Computed values

## ilmenite NiTiO3, molybdenum replacing nickel, sublattice concentration 1/8
DFT-r2SCAN results
remark: not the ground state; doubtful: the result may have an error that comes from the set-up or the analysis
largest local magnetic moment (spin contribution): 1.788 μB